Calculated properties

At the LDA level, the (11-20) face of BeZn2S3 in #156 (film thickness 3.7 Å) shows an ionization potential of 6.6 eV.
According to PBEsol, the (001) face of tantalum pentoxide in #12 (film thickness 13.8 Å) has an ionization potential of 6.3 eV.
According to LDA, the (110) face of MgCdTe2 in #122 (film thickness 11.4 Å) has an ionization potential of 5.7 eV.
At the PBE+U level, the (010) face of Mg2Zn3Te5 in #160 (film thickness 4.4 Å) shows an ionization potential of 5.7 eV.
According to PBEsol, a sheet of Sb2Se2Te has an ionization potential of 5.6 eV.
According to PBE, the (100) face of Pb3STe2 in #139 (film thickness 11.1 Å) has an ionization potential of 4.4 eV.
According to PBE, the (110) surface of BN in F-43m (7.7 Å film) has an ionization potential of 6.6 eV.
At the LDA level, a sheet of 1T-HfSe2 in P-3m1 (2 layers) shows an ionization potential of 5.7 eV.
According to HSE06@PBE, a sheet of SnSSe in C2/m (3 layers) has an ionization potential of 6.6 eV.
At the r2SCAN level, a sheet of Sb2Te3 shows an ionization potential of 5.1 eV.
When SrF2 (Fm-3m) is measured, the ionisation energy is 10.96 eV (printed as work function, counted from valence band top). At the PBE level, the (111) surface of cubic SrF2 in Fm-3m (6.8 Å film) shows an ionization potential of 7.6 eV.
Experiment gives AlN (P63mc) an ionisation energy of 9.5 eV (air-exposed epitaxial film, unchanged after sputter and anneal, synchrotron ARUPS). According to PW91, the (10-10) face of aluminum nitride (film thickness 10.8 Å) has an ionization potential of 5.7 eV.
At the PBE level, the (11-20) surface of MnZn4Se5 in R3m (6.1 Å film) shows an ionization potential of 5.1 eV.
At the r2SCAN level, the (001) surface of α-MgH2 in P42/mnm (9.0 Å film) shows an ionization potential of 5.7 eV.
At the HSE06@PBE level, an ultrathin sheet of Bi2BrI5 (remark: doubtful) shows an ionization potential of 7.0 eV.
According to LDA, an ultrathin sheet of ZrTiSn2S8 in #3 (number of layers: 1) has an ionization potential of 6.7 eV.
According to HSE06@PBE, a (100) film of SnSiO4 (about 9 Å thick (on the ordered crystal's own axes)) has an ionization potential of 8.8 eV.
At the r2SCAN level, the (100) face of rutile germanium dioxide in #136 (film thickness 4.4 Å) shows an ionization potential of 9.0 eV.
At the PBE level, the (100) face of SnGe3 in #31 (d_slab = 6.3 Å, hydrogen termination) shows an ionization potential of 5.0 eV.
At the rev-vdW-DF2 level, an ultrathin sheet of Bi2Sb2SeTe5 in #6 (number of layers: 1) (remark: doubtful) shows an ionization potential of 5.3 eV.
At the LDA level, the (11-20) surface of Pb2SSe in R3m (4.2 Å film) shows an ionization potential of 5.0 eV.
At the r2SCAN+D3(BJ) level, the (110) face of zinc-blende boron arsenide (film thickness 15.2 Å) shows an ionization potential of 5.3 eV.
At the HSE06@PBE level, a sheet of SnGeSSe3 in Cm (4 layers) (remark: doubtful) shows an ionization potential of 6.5 eV.
At the PBE level, the (11-20) face of GaAlO3 in #148 (film thickness 9.9 Å) shows an ionization potential of 7.0 eV.
According to LDA, the (11-20) surface of TiClF in P63/mmc (8.1 Å film) has an ionization potential of 4.3 eV.
When SnS (Pnma) is measured, the ionisation energy is 4.71 eV (single crystal, 300 K, XPS). According to LDA, a sheet of alpha-SnS in Pnma (1 layer) has an ionization potential of 5.0 eV.
At the r2SCAN level, the (001) face of karrooite (magnesium dititanate) in #63 (film thickness 15.2 Å) shows an ionization potential of 6.4 eV.
At the HSE06@PBE level, the (010) face of PbSnS2 in #38 (film thickness 6.2 Å) shows an ionization potential of 5.1 eV.
According to HSE06, an ultrathin sheet of arsenic telluride has an ionization potential of 5.1 eV.
At the r2SCAN+rVV10 level, a sheet of In5GaTe2Se4 in Cm (1 layer) (remark: doubtful) shows an ionization potential of 5.8 eV.
In experiments on InP (F-43m), the ionisation energy is 5.7 eV (sum of gap and electron affinity). At the HSE06@PBE level, the (10-10) face of WZ indium phosphide (film thickness 14.6 Å) shows an ionization potential of 5.5 eV.
At the PW91 level, the (11-20) surface of CdHgZnSe3 in P3m1 (6.3 Å film) shows an ionization potential of 5.6 eV.